Compound	Space group	System	Theory	Calculated E_gap [eV]	observed
Li4RaBaTe4 (lithium radium barium telluride)	Cmmm, orthorhombic	-	HSEsol	1.98	-
Ta2Ru5B4	Pbam	-	r2SCAN	0.00	-
Th2Ta3O11	P-62m	no spin	r2SCAN	0.00	-
Ba3GeO9Si2	Cm, monoclinic	-	r2SCAN	4.73	-
cesium calcium chloride	I4/mcm, tetragonal	-	DD-RSH-CAM with spin-orbit coupling	8.95	-
wurtz-kesterite GeLi2Se4Zn	-	-	HSE06	2.87	band gap = 1.86 eV (monoclinic)
Tl2PdBr6	Fm-3m	-	HSE06	1.17	-
La6MgInC2	P4/mmm	-	r2SCAN+rVV10	0.00	-